Simulation summary

Formula	Space group	System	measured	Theory	Remark	Result
ordered Hf0.25Zr0.75O2	C222, orthorhombic	-	-	MACE-MPA-0 (machine-learned potential)	-	bulk modulus 156 GPa
NaTiAsCl	R3m	-	-	DFT (LDA)	without LO-TO splitting	highest zone-center phonon 305 cm-1
Ca	-	(110) film, ca. 14 Å thick, outermost calcium exchanged for magnesium	-	PBE+D3	doubtful: the cell isn't fully relaxed	density of states within about 0.2 eV of the Fermi level 0.980 states/eV per atom
TiCoNi2Al2(010) slab	Amm2, orthorhombic	4.0 Å thick layer	-	DFT-r2SCAN	-	work function 4.38 eV
Cr	Im-3m	(111) surface, 4.9 Å film	Cr (Im-3m): mean surface energy = 2.3 J/m² (at the melting point)	LDA (VWN)	doubtful: it includes the strain energy of another functional's geometry	surface energy 3.99 J/m2
VCr	Pm-3m, cubic	substitutional platinum impurity at the chromium site (Pt_Cr), sublattice concentration 1/16	-	DFT-PBEsol	-	density of states within about 0.4 eV of the Fermi level 0.777 states/eV per atom
AgLiS(100) slab	Cmcm, orthorhombic	9.0 Å thick layer	-	PBE+D3	doubtful: it includes the strain energy of another functional's geometry	surface energy 0.57 J/m2
WS3	Imma, orthorhombic	neutral lithium interstitial (Li_i), S-rich environment, 32 atoms per supercell	-	DFT-PBE	doubtful: it includes the strain energy of another functional's geometry	formation energy -1.65 eV
HfSSe	P3m1, trigonal	sheet, 1 monolayer	-	PBE+D3(BJ)	-	hole mass (harmonic mean over directions) 0.205 m_e
face-centered cubic Ir	-	neutral oxygen interstitial (O_i), 27-atom cell, chemical potentials of the pure elements	-	DFT-PBE	doubtful: it includes the strain energy of another functional's geometry	formation energy 3.81 eV
MgZnSi2As4	I-4	-	-	PBEsol+SOC	-	hole mass (harmonic mean over directions) 0.169 m_e
Pd3PtGe4	Pm	-	-	DFT-PBEsol	-	volume 15.9 Å³/atom